1. ZrI2 (space group P-3m1): HSE06+D3(BJ) (remark: doubtful: it includes the strain energy of another functional's geometry) ΔE relative to R3m 156.7 meV atom⁻¹